Computed values

Crystal	Space group	Functional	Electron effective mass m* [mₑ]
SbICl6	P-1	r2SCAN+rVV10	1.10
Cs3CaZn2F9	P-3m1	DFT (r2SCAN)	0.53
Cs3TlO2	Pmmn	r2SCAN+rVV10	0.86
vacancy-ordered double perovskite Cs2PdBr6	-	r2SCAN+rVV10	0.56